First-principles data

Ga$_3$Al$_2$PSb$_2$As$_2$ (Cm)
functional: DFT-PBE
hole mass (harmonic mean over directions): 0.267 m_e
energy of mixing from Ga3Al2PAs4 and Ga3Al2PSb4 in the Cm structure: 14.55 meV/atom

Be$_2$CdZnTe$_2$Se$_2$ (Cm)
functional: revPBE+D3
remark: doubtful
hole mass (harmonic mean over directions): 0.459 m_e

ZrSnSe4 (I-4)
functional: DFT-PBE
remark: doubtful
hole mass (harmonic mean over directions): 0.652 m_e

Pb2MoWO8 (I-4)
functional: DFT (r2SCAN)
hole mass (harmonic mean over directions): 1.340 m_e

SnPtS$_4$ (C2/m), free-standing 2D crystal, layer count 2
functional: DFT (LDA)
hole mass (harmonic mean over directions): 0.431 m_e

InGaS$_2$ (P$\bar{3}$m1), free-standing 2D crystal, layer count 3
functional: PBE+D3(BJ)
hole mass (harmonic mean over directions): 3.737 m_e

YNbO$_4$ (P2$_1$)
functional: DFT-PBEsol
hole mass (harmonic mean over directions): 1.751 m_e
shear modulus (Hill average): 79.57 GPa
Young's modulus (Hill average): 202.5 GPa
Poisson's ratio (Hill average): 0.273
longitudinal speed of sound in a polycrystal: 6.630 km/s

In$_2$Ga$_2$S$_3$Se (Pm)
functional: DFT-PBEsol
remark: doubtful
hole mass (harmonic mean over directions): 0.557 m_e

Mg$_2$HgZn$_3$O$_6$ (C2)
functional: DFT-PBEsol
hole mass (harmonic mean over directions): 0.508 m_e
energy of mixing from MgZnO2 and HgZnO2 in the P-4m2 structure: 6.267 meV/atom

AlCl3 (C2/m), sheet, 2 layers
functional: PBE+D3(BJ)
hole mass (harmonic mean over directions): 1.870 m_e

In$_2$AlGaS$_6$ (R3)
functional: r2SCAN+D4
hole mass (harmonic mean over directions): 0.671 m_e

SnGeSi$_4$ (P3m1)
functional: SCAN
hole mass (harmonic mean over directions): 0.174 m_e

β-GaS (P63/mmc), sheet, 3 layers
functional: r2SCAN+D3(BJ)
hole mass (harmonic mean over directions): 4.213 m_e

BaSe$_2$ (C2/c)
functional: DFT (LDA)
remark: doubtful
hole mass (harmonic mean over directions): 1.097 m_e

hexagonal MoTe$_2$, free-standing 2D crystal, layer count 3
functional: GLLB-SC
remark: doubtful
hole mass (harmonic mean over directions): 0.672 m_e

Ag2AlInW4O16 (P2)
functional: DFT (r2SCAN)
remark: doubtful
hole mass (harmonic mean over directions): 5.065 m_e

Cs$_3$Sn$_2$PbBr$_9$ (P$\bar{3}$m1)
functional: DFT (r2SCAN)
hole mass (harmonic mean over directions): 0.098 m_e
energy of mixing from CsPbBr3 and CsSnBr3 in the Pm-3m structure: 0.993 meV/atom

InAlS$_3$ (R32)
functional: PBE+D3
hole mass (harmonic mean over directions): 0.676 m_e

MoTeSe (C2/m)
functional: rev-vdW-DF2
hole mass (harmonic mean over directions): 1.312 m_e

1T-SnSe$_2$, free-standing 2D crystal, thickness 1 layer
functional: DFT (LDA)
hole mass (harmonic mean over directions): 0.346 m_e

Zr$_3$Si$_3$N$_8$ (C2)
functional: DFT-PBEsol
hole mass (harmonic mean over directions): 1.387 m_e

AlIn3P2O10 (P1)
functional: DFT (r2SCAN)
remark: doubtful
hole mass (harmonic mean over directions): 2.849 m_e

InGa$_3$AlPAs$_4$ (Cm)
functional: DFT-PBEsol
hole mass (harmonic mean over directions): 0.309 m_e
energy of mixing from Ga4AlPAs4 and In4AlPAs4 in the Imm2 structure: 8.237 meV/atom

SeS11 (C2)
functional: PBE+D3(BJ)
hole mass (harmonic mean over directions): 0.803 m_e

WMoSeTe$_3$ (Pm)
functional: rev-vdW-DF2
remark: doubtful
hole mass (harmonic mean over directions): 1.460 m_e

WSSe (R3m), free-standing 2D crystal, layer count 2
functional: DFT (r2SCAN)
hole mass (harmonic mean over directions): 1.067 m_e

InAlO$_3$ (C2/m)
functional: DFT (LDA)
remark: doubtful
hole mass (harmonic mean over directions): 3.762 m_e

Pb$_3$STe$_2$ (I4/mmm)
functional: DFT (LDA)
remark: doubtful: the gap is so narrow that the bands may be inverted
hole mass (harmonic mean over directions): 0.112 m_e

CsNa$_3$O$_2$ (C2/m)
functional: DFT-PBEsol
remark: doubtful
hole mass (harmonic mean over directions): 4.227 m_e

Mg$_3$Zn$_2$CdTe$_6$ (P31m)
functional: TPSS
hole mass (harmonic mean over directions): 0.306 m_e

Li$_3$VS$_4$ (P$\bar{4}$3m)
functional: LAK
hole mass (harmonic mean over directions): 1.875 m_e

Sb$_2$Se$_3$ (Pnma), free-standing 2D crystal, thickness 1 layer
functional: PBE+D3(BJ)
remark: doubtful
hole mass (harmonic mean over directions): 0.523 m_e